Simulation summary

Task: estimate the PBEsol result for VNbC2 in P-6m2, hexagonal (on the lattice of TaNbC2).
Answer: calculated band gap Eg 0.0 eV

Task: estimate the PBEsol result for GeSi5C6 in P3m1, trigonal.
Answer: calculated band gap Eg 1.6 eV

Q: What does mBJ give for H2CdGeO4 in Pm, monoclinic (remark: doubtful)?
A: The harmonic mean of the directional hole effective masses is 1.998 m_e.

Task: estimate the r2SCAN+D3(BJ) result for ordered MoSe1.25S0.75 in Cm, monoclinic.
Answer: ΔEf -0.9 eV per atom

Q: What does PBEsol give for Sr2TiSnO6 in P4/mmm, tetragonal?
A: The ΔEf is -2.8 eV per atom.

Q: What does PBE give for SnGeN2 in Ima2 (-0.5% biaxial strain in the (001) plane)?
A: The a-axis length is 5.679 angstrom, the lattice parameter b is 7.772 angstrom, the c lattice constant is 5.165 angstrom, the density is 6.391 g/cc, the average nearest-neighbour interatomic distance is 1.973 angstrom and the shortest Ge–neighbor distance in the first coordination shell is 1.846 angstrom.

Task: estimate the PBEsol result for VNiSi in F-43m, cubic.
Answer: aggregate compressional wave velocity VP 7.112 km s⁻¹, vt (polycrystal) 3.728 km s⁻¹ and θD^el 524.4 K

Q: What does LDA (VWN) give for Heusler Co2MnTi?
A: The density of states N(E) averaged over approximately EF ± 0.2 eV is 0.530 states/eV per atom, the mean Fermi velocity ⟨vF⟩ is 2.651 10⁵ m/s, the degree of spin polarisation around EF is 46.29 % and the highest spin moment of any atom is 2.960 Bohr magnetons.

Q: What does PBE give for InScO3 in P63/mmc?
A: The atomic volume is 13 Å³ per atom.

Task: estimate the PBE+D3(BJ) result for a sheet of TlTeCl.
Answer: conduction band minimum below the vacuum level 5.4 eV

Task: estimate the MACE-MPA-0 (machine-learned potential) result for NbMoN2 in P-6m2, hexagonal.
Answer: arithmetic mean of the Voigt and Reuss shear moduli 139.0 GPa, Hill-averaged Young's modulus 366.9 GPa, stiffness matrix element C11 503.8 GPa, stiffness matrix element C12 255.1 GPa, stiffness matrix element C13 249.2 GPa and stiffness matrix element C33 538.9 GPa

Task: estimate the HSEsol result for MnSe in P63/mmc (+1% uniaxial strain along [0001]).
Answer: net spin moment 0.0 μB per atom